Neutral Cd_i in Cd2SeTe5Zn4 (space group P3m1, #156) (simulation box of 36 atoms) was studied in hybrid DFT (HSE06), where its calculated widest gap near the Fermi level equals 0.677 eV and its calculated gap between filled and empty levels equals 0.423 eV.

Within DFT (LDA), Ag_Zn in CdRb4Sn2Zn (space group C2/m, #12) (1 in every 4 substituted) (remark: doubtful: it includes the strain energy of another functional's geometry) is found to have a substitution energy of 0.39 eV.

Within MN12-SX, Cd4Se5Zn (space group I-4, #82) is found to have an onset of strong absorption (10 per μm) of 3.031 eV, a reflectance at 589 nm of 20.76 %, a refractive index at 589 nm of 2.655, an extinction coefficient at 589 nm of 0.207, a refractive index at 193 nm of 2.062 and an extinction coefficient at 193 nm of 1.988.

The (11-20) surface of ZrNiCuAl (space group P-6m2) (6.2 Å film) was studied in hybrid DFT (HSE06), where its density of states within about 0.2 eV of the Fermi level equals 0.600 states/eV per atom.

HfTe3Ti2 (space group P-62c, #190) was studied in DFT (PBEsol), where its energy of mixing from TiTe and HfTe in the P-6m2 structure equals 16.22 meV/atom.

Bi_Te (site 6 of 7) in Mo2STe7W2 (space group P1, #1) (1 in every 14 substituted) was studied in MGGAC (remark: doubtful: the moment doesn't fit the electron count, so bands are partly filled on this k-mesh), where its net spin moment of the cell equals 0.770 μB and its largest spin moment on one atom equals 0.172 μB.

Zr_Bi in Bi4O12Si3 (space group I-43d, #220) (1 in every 8 substituted) was studied in DFT (PBEsol), where its net spin moment of the cell equals 1 μB and its largest spin moment on one atom equals 0.170 μB.

Ge2TaV2 (space group P4/mbm, #127) was studied in PET-OMAD-S (machine-learned potential), where its elastic constant C11 equals 131.5 GPa, its elastic constant C12 equals 315.2 GPa, its elastic constant C13 equals 114.7 GPa, its elastic constant C33 equals 250.6 GPa, its elastic constant C44 equals 88.41 GPa and its highest zone-centre vibration of the computed cell equals 314.4 cm⁻¹.

Within HISS, F8InPd2 (space group C2/m, #12) is found to have a density of states within about 0.4 eV of the Fermi level of 0.121 states/eV per atom.

A (100) slab of SSe4Sr5 (space group I4/mmm, #139) (8.7 Å thick layer) was studied in hybrid DFT (HSE06), where its electron affinity equals 1.95 eV.

A (110) slab of Fe3Ni5Pt2 (space group P4/mmm, #123) (3.7 Å thick layer) was studied in DFT (PBEsol), where its mean distance to the nearest neighbour equals 2.414 Å, its distance between the film's outermost nuclei equals 2.033 Å and its shortest distance between two atoms equals 2.372 Å.

Within DFT (PBEsol), neutral In_Y in InY2Zn2 (space group P4/mbm, #127) (30-atom host supercell, chemical potentials taken from the elemental phases) is found to have a defect formation energy of 1.00 eV.

Within DFT (PBEsol), neutral V_Ca in CaGa2Pd4Y (space group P-6m2, #187) (simulation box of 32 atoms) is found to have a density of states within about 0.4 eV of the Fermi level of 0.485 states/eV per atom.

Within GAM, a (010) slab of Cd2S3Zn (space group Pmn21, #31) (12.1 Å thick layer) (remark: doubtful: it includes the strain energy of another functional's geometry) is found to have a surface energy of 0.41 J/m².

The (001) surface of LiUN2 (space group I41/amd) (8.3 Å film) was studied in DFT (PBEsol), where its surface energy equals 0.99 J/m².

As substituting for N (site 1 of 2) in IrN2 (space group P21/c) (1 in 32) was studied in hybrid DFT (HSE06), where its calculated widest gap near the Fermi level equals 0.892 eV and its calculated gap between filled and empty levels equals 0.892 eV.

Within hybrid DFT (HSE06), neutral La_Y in La2LuO6Y (space group P21/c, #14) (40-atom host supercell, chemical potentials taken from the elemental phases) (remark: doubtful: it includes the strain energy of another functional's geometry) is found to have a defect formation energy of 1.27 eV.

Within DFT (PBEsol), Co4Ge6Mn (space group I-42m, #121) is found to have a density of states within about 0.4 eV of the Fermi level of 0.425 states/eV per atom, a spin polarisation near the Fermi level of -17.46 %, a shear modulus (Hill average) of 75.24 GPa, a Young's modulus (Hill average) of 193.3 GPa, an elastic constant C11 of 266.2 GPa and an elastic constant C12 of 79.89 GPa.

Within hybrid DFT (HSE06), the (11-20) surface of MgCdSeTe (space group R3m) (4.4 Å film) is found to have a calculated smallest direct gap of 3.332 eV.

Neutral V_Ga in F6GaPd (space group P-1, #2) (simulation box of 32 atoms) was studied in DFT (r2SCAN), where its mean outward shift of the defect site's first shell of neighbours equals 0.185 Å and its largest shift of a host atom equals 0.314 Å.

Within SevenNet-0 (machine-learned potential), Ni_Pt in InLaPdPt (space group P-6m2, #187) (1 in every 8 substituted) is found to have a substitution energy of 1.16 eV.

Within LAK, Re_Lu in M-type LuO4Ta (25% Re doping) is found to have a calculated widest gap near the Fermi level of 2.204 eV and a calculated gap between filled and empty levels of 0.742 eV.

Pt substituting for Si in FeSi2 (space group P4/mmm) (12.5% Pt) was studied in DFT (PBEsol) (remark: doubtful: the average over energy may be far from the value at the Fermi level itself, and can even change the other way), where its density of states within about 0.4 eV of the Fermi level equals 0.541 states/eV per atom.

A (11-20) slab of As2MgSn2 (space group R-3m, #166) (8.1 Å thick layer) was studied in rVV10, where its density of states within about 0.2 eV of the Fermi level equals 0.195 states/eV per atom.